V2Si4O13 (C2) was studied in r2SCAN+U, where its swelling on filling with Li equals -5.5 %, its mean voltage on filling with Li equals 3.03 V, its energy above rivals once filled with Li equals 55 meV per atom, its Li atoms taken up per formula unit equals 2 and its mean binding energy of Li in the voids equals 3.03 eV. Within r2SCAN+U, VSiO9P2 (P4/ncc, #130) is found to have a swelling on filling with Li of 4.0 %, a mean voltage on filling with Li of 1.81 V, an energy above rivals once filled with Li of 151 meV per atom, a Li atoms taken up per formula unit of 1 and a mean binding energy of Li in the voids of 1.81 eV.